{"compound": "C15 CuBe2", "method": "RPBE + Boltzmann transport", "remark": "the same calculation in r2SCAN missed its lab check", "phonon contribution to the electrical resistivity at 295 K [μΩ·cm]": 5.46, "phonon contribution to the electrical resistivity at 373 K [μΩ·cm]": 7.60, "phonon contribution to the electrical resistivity at 673 K [μΩ·cm]": 15.6}
{"compound": "N-adatom 2×2 surface of InN(0001), covered with H", "system": "reaction In(CH3)3(g) + H* → In(CH3)2* + CH4(g) (exchange with a surface group; the molecule's C atom bonds to the surface group's H atom, and the rest of the molecule stays on the surface) at a surface N adatom, slab model with a 1.30 nm² lateral cell", "method": "RPBE//r2SCAN+rVV10", "remark": "not checked against measurements", "adsorption energy of the reactant before it reacts (negative values mean binding) [eV]": 0.54, "reaction energy with both reactants and products at infinite separation [eV]": -0.43, "E_rxn with the gaseous product still adsorbed, relative to the separated reactants [eV]": -0.34, "desorption energy of the gaseous product [eV]": -0.09}
{"compound": "O interstitial in an amorphous In-Zn mixed oxide (In:Zn = 1:5 by moles of metal)", "system": "at a site where it rests at charge 0 as a peroxide ion, with O bonded to Zn at 2.05 Å, In at 2.39 Å, and O bonded to Zn at 2.03 Å, Zn at 2.22 Å, Fermi level at the conduction band minimum, against ½O2", "method": "r2SCAN", "remark": "a learned potential made the glass; not checked against measurements, and a related check on crystals missed; a single hole may be bound too weakly; one site in one model", "defect formation energy, q = -1 [eV]": 0.32}
{"compound": "zero-bias junction of FE Hf0.5Zr0.5O2(001) (Pca2_1) with Ti-terminated TiN(111) on both sides", "system": "8 cation planes thick, ordered alloy, rock-salt TiN strained to fit the film, abrupt single-domain model, polarization counted from cubic fluorite, with 1/2 O added for each outermost cation at its top interface", "method": "PBEsol with a finer k-mesh on r2SCAN+rVV10 geometries", "remark": "not checked against measurements", "energy difference between polarization states (up minus down) [J/m²]": 0.17}
{"compound": "the reaction HI* → H* + I* on Al/Ni-terminated NiAl(110) precovered with 10.7 O per nm²", "system": "0.94 nm² cell", "method": "RPBE//rev-vdW-DF2", "remark": "the surface itself rearranges; an adsorbed state may be short-lived; the saddle is mainly another motion than the bond's breaking; the reactant is unbound in this method, so this means little", "forward activation barrier from the adsorbed reactant [eV]": 0.06}
{"compound": "amorphous Ga2O3 (a-Ga2O3)", "system": "O atom (bonded to 3 Ga; 3.62 Å from the defect) (the higher in coupling of 2 such) at interstitial H (charge -1; as a hydroxyl; nearest metals Ga at 2.4 Å, Ga at 2.7 Å, Ga at 2.8 Å, Ga at 2.9 Å and Ga at 3.1 Å)", "method": "r2SCAN", "remark": "such values missed their lab check; a learned potential made the glass; metals trap two of the electrons, and in HSE06 such forms are almost never as stable as charge +1", "¹⁷O quadrupolar coupling constant C_Q [MHz]": 6.14, "electric-field-gradient (EFG) asymmetry η": 0.43}
{"compound": "amorphous InGaZnO4", "system": "Zn atom (bonded to 4 O; 2.58 Å from the defect) at an O vacancy holding two H (charge +2; as one H on metal and a hydroxyl; the missing O was bonded to 1 Ga and 3 Zn; nearest metals Zn at 1.8 Å, Zn at 1.9 Å, Zn at 2.7 Å, Ga at 3.1 Å and In at 3.4 Å)", "method": "r2SCAN", "remark": "such values missed their lab check; a learned potential made the glass", "zinc-67 quadrupolar coupling C_Q [MHz]": 36.0, "electric-field-gradient (EFG) asymmetry η": 0.44}
{"compound": "wurtzite-type AlN with indium substituted on 4.17% of the cation sites", "system": "fully relaxed, single Al46In2N48 SQS", "method": "PBEsol", "piezoelectrically stiffened longitudinal sound velocity along the c axis [km s⁻¹]": 10.40}
{"compound": "amorphous In-Ga mixed oxide with a molar In-to-Ga ratio of 1:5", "system": "Ga atom (bonded to 6 O; 3.68 Å from the defect) at interstitial H (charge -1; as H on metal; nearest metals Ga at 1.5 Å, Ga at 2.5 Å, In at 2.5 Å, Ga at 3.0 Å and Ga at 3.2 Å)", "method": "r2SCAN", "remark": "such values missed their lab check; a learned potential made the glass; usually not the lowest form at this charge; includes a lasting rearrangement of the glass; the sign means little, as η is near 1", "C_Q (e²qQ/h) of ⁷¹Ga [MHz]": -7.5, "electric-field-gradient (EFG) asymmetry η": 0.94}
{"compound": "dissociative electron capture by Pt(OAc) to form Pt + OAc⁻ in the gas phase", "method": "CCSD(T)//ωB97X-D3(BJ)", "remark": "not checked against measurements; a ground state's spin is unsure", "thermodynamic threshold energy at 0 K [eV]": -0.19}
{"compound": "4H-silicon carbide", "system": "Ag(i) defect, Δμi = 0 for all elements, relative to the elemental phases", "method": "HSE06", "remark": "a lower state may be missing; not checked against measurements", "E_form (EF at midgap) [eV]": 9.76, "most stable charge state with the Fermi level at midgap [e]": 1, "formation energy E_f of the defect with charge +2 for a Fermi level at the top of the valence band [eV]": 7.81, "formation energy E_f of the defect with charge +1 for a Fermi level at the top of the valence band [eV]": 8.19}
{"compound": "reaction Ru(acac)2(CO)* → Ru(acac)2* + CO* on Al-terminated RuAl(100)", "system": "acac: acetylacetonate", "method": "rev-vdW-DF2", "remark": "this method missed its lab check; the saddle has no imaginary mode on a rigid slab", "forward activation barrier from the adsorbed reactant [eV]": 1.48}
{"compound": "the gas-phase dissociation YCl2Br → YCl2 + Br", "method": "CCSD(T)//ωB97X-D3(BJ)", "remark": "not checked against measurements", "BDE(0 K) [eV]": 4.64}
{"compound": "Ge(001) with an overlayer of Al2O3", "system": "O atom (bonded to 2 Ge at 1.78 to 1.80 Å with an angle of 136°; 0.2 Å into the amorphous Al2O3 from the interface) in a stack", "method": "HSE06", "remark": "one small model of the interface", "ground-state intrinsic atomic orbital charge q_IAO of O [e]": -0.80}
{"compound": "gas-phase reaction TaBr5 + HI → TaBr4I + HBr", "method": "ωB97X-D3(BJ)", "length of the new tantalum–iodine bond in the first reaction product [Å]": 2.61, "MBO of the newly formed Ta–I bond in product 1": 1.29, "first product's Hirshfeld charge on tantalum [e]": 0.45, "new H–Br bond length in the second product [Å]": 1.42, "MBO of the newly formed H–Br bond in product 2": 0.99}
{"compound": "zinc-blende Ge0.5Si0.5", "space_group": "F-43m", "system": "Br(Ge) defect, ordered structure, +1 charge state, defect concentration 1×10²⁰ cm⁻³, electron-phonon scattering neglected", "method": "PBEsol (partly with r2SCAN force constants) + T-matrix and Boltzmann transport", "remark": "the same calculation in r2SCAN missed its lab check on dopants that give free carriers; rough, as its electronic state depends on the k-points; the real, disordered material conducts heat much less well", "thermal conductivity (lattice part, 200 K) [W/m-K]": 46.0, "thermal conductivity (lattice part, 400 K) [W/m-K]": 26.9, "thermal conductivity (lattice part, 600 K) [W/m-K]": 20.1}
{"compound": "first transition state in the aqueous cleavage of the Si-F bond of Si(OH)3-F by OH⁻", "system": "3 further explicit waters, etchant at 1 mol/L, associative path; at this point: Si-O forms and 2 H transfers", "method": "B3LYP-D4/C-PCM", "internuclear distance of the scissile Si–F bond to the leaving group [Å]": 1.668, "abs(ν_imag) [1/cm]": 210, "Si···O distance for the bond being formed [Å]": 2.138, "angle between the forming bond and the leaving-group bond [°]": 176}
{"compound": "diamond cubic silicon", "space_group": "Fd-3m", "system": "Y(Si) defect, minimum-energy configuration at every charge state", "method": "HSE06", "trap level Et − Ev (1+/0) [eV]": 0.26, "d(ET − EV)/dp, +1/0 level [meV/GPa]": 4, "∂(E_CBM − ε(+1/0))/∂P [meV/GPa]": -22}
{"compound": "2H-molybdenum ditelluride", "space_group": "P6_3/mmc", "system": "N(Te) defect", "method": "DD-RSH-CAM", "d_min(N–Mo), q = 0 [Å]": 1.97, "N dopant offset from the lattice site at q = 0 [Å]": 0.96, "d_min(N–Mo), q = -1 [Å]": 1.97, "N dopant offset from the lattice site at q = -1 [Å]": 0.93}
{"compound": "gaseous Fe(CO)3(NMe3)", "system": "name: tricarbonyl(trimethylamine)iron", "method": "ωB97M-V without VV10//ωB97X-D3(BJ)", "remark": "not checked against measurements", "static electronic polarizability (αxx + αyy + αzz)/3 [Å3]": 18.8}
{"compound": "otherwise hydrogen-covered GaN(0001) surface", "system": "reaction H2(g) + C2H5* → H* + C2H6(g) (exchange with a surface group; the molecule's H atom bonds to the surface group's C atom, and the rest of the molecule stays on the surface) at a surface Ga atom, H coverage of 3/4 monolayer, adjacent Ga-H group, surface supercell of 1.05 nm²", "method": "transition-state theory on r2SCAN+rVV10", "remark": "not checked against measurements", "base-10 logarithm of the per-site rate (s⁻¹, per free site) of barrier crossing from the gas at 1 Torr and 700 °C": -0.6, "base-10 logarithm of the per-site rate (s⁻¹, per free site) of barrier crossing from the gas at 1 Torr and 900 °C": 0.2, "base-10 logarithm of the per-site rate (s⁻¹, per free site) of barrier crossing from the gas at 1 Torr and 1100 °C": 0.7}
{"compound": "amorphous In-Ga mixed oxide with a molar In-to-Ga ratio of 1:1", "system": "In atom (neighbours O at 2.12, 2.14, 2.22, 2.24, 2.31 and 2.44 Å; nearest metal In at 3.10 Å; 4.93 Å from the defect) at an O vacancy (charge +1; the missing O was bonded to 1 In and 2 Ga; nearest metals Ga at 1.7 Å, Ga at 1.7 Å, In at 2.6 Å, In at 3.6 Å and In at 3.9 Å)", "method": "HSE06 on r2SCAN geometries", "remark": "not checked against measurements; a learned potential made the glass; this method's Ga and In couplings were 30 to 70% too small in two measured radicals; the isotropic part lacks core polarization; this form is never the stable one in HSE06", "¹¹⁵In isotropic hyperfine coupling constant [MHz]": 127, "¹¹⁵In A-tensor principal value (smallest by absolute value) [MHz]": 125, "¹¹⁵In hyperfine coupling tensor principal component (intermediate in magnitude) [MHz]": 125, "¹¹⁵In A-tensor principal value (largest by absolute value) [MHz]": 132}
{"compound": "reaction 17/4 TaSi2(s) + Ta(N(CH3)2)5(g) → 5/4 Si3N4(s) + 19/4 SiC(s) + 21/4 TaC(s) + 15 H2(g)", "method": "r2SCAN+rVV10//rev-vdW-DF2", "remark": "this method missed its lab check, putting depositions too far uphill", "ΔEel for the reaction [eV]": -9.14, "free energy change of the reaction at 200 °C, 1 bar of each gas [eV]": -19.64, "free energy change of the reaction at 300 °C, 1 bar of each gas [eV]": -21.14, "free energy change of the reaction at 400 °C, 1 bar of each gas [eV]": -22.68}
{"compound": "gas-phase abstraction TS for Zn(C2H5)2 + H → Zn(C2H4)(C2H5) + H2", "system": "doublet pathway", "method": "ωB97X-D3(BJ)", "C-H distance (breaking bond) [Å]": 1.31, "Mayer bond order of the breaking C–H bond": 0.55, "H···H distance (forming bond) [Å]": 0.99, "forming-bond H-H bond order (Mayer)": 0.43}